Within SevenNet-0 (machine-learned potential), 2H-copper indium oxide is found to have a relative energy vs. the P4mm polymorph of -389.6 meV per atom.
Within DFT (LDA), cubic PTO (optimization started from an orthorhombic Pmmm cell) (remark: doubtful: it includes the strain energy of another functional's geometry) is found to have a relative energy vs. the P4mm polymorph of -6.55 meV per atom.
Within DFT (r2SCAN), Ba2ZrTiO6 (P4mm, No. 99) (relaxed from the Cm phase) (remark: doubtful: it includes the strain energy of another functional's geometry) is found to have a relative energy vs. the P4mm polymorph of -0.01 meV per atom.
Within DFT (PBEsol), rhombohedral BTO (R3m, No. 160) is found to have a relative energy vs. the P4mm polymorph of -1.36 meV per atom.